Simulation summary

compound & space group & method & volumetric mass density [g/cm^3] & decomposition energy ΔE$_{d}$ (compound minus competing phases) [meV atom⁻¹] \\
\hline
Cu$_{2}$O(SeO$_{3}$) (copper oxyselenite) & P4$_{1}$, No. 76 & r2SCAN+U & 5.32 & 58 \\